Calculated properties

- tetragonal Cs3LiSn4 (P-4m2, #115): HSE06 calculated minimum direct band gap 0.97 eV